{"formula": "B20 CoGe", "xc": "r²SCAN", "average phonon frequency of the Co atoms [cm⁻¹]": 198, "average phonon frequency of the Ge atoms [cm⁻¹]": 190}